compound	system	functional	remark	result
bare cubic TaN(100), distorted	reaction Si(nPr)(OMe)3 → C6H15O3Si* + H* (by C-H scission, with the H going to the surface's N; Si(nPr)(OMe)3 = trimethoxy(propyl)silane), 1.54 nm² cell	r2SCAN+rVV10	a structure isn't fully relaxed; the ideal slab's distortion is peculiar to this cell	atoms-in-molecules (AIM) charge of the reacting Ta atom at the transition state 1.83 e; atoms-in-molecules (AIM) charge of the reacting N atom at the transition state -1.71 e; atoms-in-molecules (AIM) charge of the reacting C atom at the transition state -0.41 e; atoms-in-molecules (AIM) charge of the reacting H atom at the transition state 0.33 e
disordered RuO₂ layer on Ru(0001), with 3.8 OH per nm² (a model of ruthenium's native oxide)	reaction Ru(tmm)(CO)3 → Ru(tmm)(CO)2* + CO (Ru(tmm)(CO)3 = tricarbonyl(trimethylenemethane)ruthenium) at a full inhibitor layer of butylphosphonic acid (bound by BuPO3H2 + OH* → PC4H10O3* + H2O; 3.8 per nm²), less one molecule per cell,, surface cell area 1.57 nm², p = 10 Pa	transition-state theory on r2SCAN+rVV10	not checked against measurements; from a constrained structure, not a true saddle; its electronic state is in doubt; one patch of a glass that a learned potential made; the final products' energy is unknown; the reference layer relaxed to a lower form; with estimated vibrations	log10 of the site-normalised net rate (s⁻¹) at 150 °C, parallel reactions not considered -36.6; log10 of the site-normalised net rate (s⁻¹) at 250 °C, parallel reactions not considered -29.8; log10 of the site-normalised net rate (s⁻¹) at 350 °C, parallel reactions not considered -25.1
amorphous HfO₂ with 6.7 OH per 100 Å² of surface	reaction O-H* + HfCl4 → O-HfCl3* + HCl at a full inhibitor layer of pinacolborane (bound by HBpin + H* → BC6H12O2* + H2; 3.3 per nm²), simulation cell cross-section 1.19 nm²	rev-vdW-DF2//r2SCAN+rVV10	not checked against measurements; from a constrained structure, not a true saddle; one patch of a glass that a learned potential made; the true top may be higher	ΔETS (vs. separated reactants) 1.80 eV; activation energy Ea referenced to the adsorbed state 2.19 eV; change in transition-state energy due to the inhibitor (inhibited − uninhibited, most favorable site on each) 3.11 eV
bare copper(111)	reaction MoO2(acac)2 → MoO2(acac)* + acac* (MoO2(acac)2 = bis(acetylacetonato)dioxomolybdenum), simulation cell cross-section 1.48 nm²	RPBE//r2SCAN+rVV10	r2SCAN+rVV10 missed its lab check on barriers; a higher saddle may lie on the way; crowded by its periodic images; the saddle may be that of another motion	activation energy Ea referenced to the adsorbed state 1.88 eV; ΔETS (vs. separated reactants) 2.71 eV
methylated amorphous SiO₂ with 2.8 Si-CH₃/nm² and 1.4 OH/nm² (model of SiOCH)	tris(tert-butoxy)(hydroxy)silane adsorbed on a full inhibitor layer of (dimethylamino)trimethylsilane (bound by SiMe3(NMe2) + H* → SiC3H9* + C2H7N; 0.7 per nm²), surface cell area 1.45 nm², p = 10 Pa	transition-state theory on optB88-vdW//r2SCAN+rVV10	not checked against measurements; one patch of a glass that a learned potential made; the slab may have a lower form; with estimated vibrations	log10(equilibrium coverage) of the molecularly adsorbed species at 250 °C, as a fraction of sites and with reactions neglected -4.3
amorphous MoO₃ slab with a surface OH density of 4.1 per nm², modeling the native oxide on molybdenum	reaction O-H* + HfCl4 → O-HfCl3* + HCl at a full inhibitor layer of pyridine (bound by pyridine → C5H4N* + H*; 2.0 per nm²), less one molecule per cell,, simulation cell cross-section 1.46 nm²	HSE06-D3(BJ)//r2SCAN+rVV10	not checked against measurements; one patch of a glass that a learned potential made	E(separated products) − E(separated reactants) -0.72 eV
bare ruthenium(0001)	reaction Ru(tmm)(CO)3 → Ru(tmm)(CO)3* (between the inhibitors; Ru(tmm)(CO)3 = tricarbonyl(trimethylenemethane)ruthenium) at a full inhibitor layer of (dimethylamino)dimethyl(octyl)silane (bound by SiMe2(nOct)(NMe2) → SiC12H28N* + ½ H2; 1.9 per nm²), less one molecule per cell,, simulation cell cross-section 1.57 nm²	r2SCAN+rVV10	not checked against measurements; the reference layer relaxed to a lower form	energy of the adsorbed products relative to the separated reactants -3.35 eV
bare TiN(100) slab	reaction 2 CH3SO3* → C2H6SO3* + SO3* at a full inhibitor layer of methanesulfonic acid (bound by MeSO3H → CH3SO3* + ½ H2; 5.6 per nm²), simulation cell cross-section 1.78 nm²	rev-vdW-DF2//r2SCAN+rVV10	r2SCAN+rVV10 missed its lab check on layers' densities and losses	kinetic barrier 2.67 eV